Ga4PAsSb2 (space group Pm) (+2.4% uniaxial strain along [100]) was studied in PBE+D3, where its E_strain equals 3.095 meV atom⁻¹ and its uniaxial stress σ (positive in tension) equals 1.626 GPa.
PbSi6C7 (space group R3m) (biaxially strained by -1.5% in the (0001) plane) was studied in RPBE, where its DOS within ~0.4 eV of E_F equals 0.039 states/eV per atom.
Mo3AlC2 (space group P6_3/mmc) ((0001) in-plane biaxial strain of +2.4%, no out-of-plane cell relaxation) was studied in r2SCAN+rVV10, where its DOS within ~0.4 eV of E_F equals 0.721 states/eV per atom.
Within PBEsol, GaZnInO4 (space group R3m) (in the unit cell of GaCdInO4) is found to have a ⟨d_NN⟩ of 2.050 angstrom and a mean distance between the zinc site and the 4 closest atoms of 2.053 angstrom.
Within PBEsol, LaFeNi4 (space group P-6m2) is found to have a lattice parameter along the a axis of 4.958 angstrom, a c-axis lattice parameter of 3.917 angstrom, a density of 8.553 g/cm³ and a ⟨d_NN⟩ of 2.498 angstrom.
Cs2TlFeF6 (space group Fm-3m) was studied in PBEsol, where its magnetic moment equals 0.50 μB per atom.
SnPtS4 (space group P2/m) was studied in PBE+D3(BJ), where its m_h* (harmonic average over directions) equals 0.496 mₑ, its Hill shear modulus equals 30.11 GPa, its E_VRH equals 73.83 GPa and its Poisson's ratio (Voigt–Reuss–Hill average) equals 0.226.
Within optB86b-vdW, ordered Ni2Si0.5Ge0.5 (space group P-6m2) (remark: doubtful: it includes the strain energy of another functional's geometry) is found to have a formation energy from the elements of -0.39 eV per atom.
Within r2SCAN, LiSbOSe (space group R3m) (on the lattice of LiSbOS) is found to have a calculated lowest direct bandgap of 2.091 eV.
Within PBE, Zn2Al5 (space group C2/m) (+3% biaxial strain in the (001) plane) (remark: doubtful) is found to have an E_strain of 10.76 meV atom⁻¹.
ZnV2O4 (space group I4_1/amd) was studied in PET-OMat-S (machine-learned potential) (remark: doubtful), where its compression modulus equals 165 GPa.
Within rSCAN, ordered GeZr0.5Ti0.5O3 (space group Fm-3m) (remark: doubtful) is found to have a m_h* (harmonic average over directions) of 1.562 mₑ.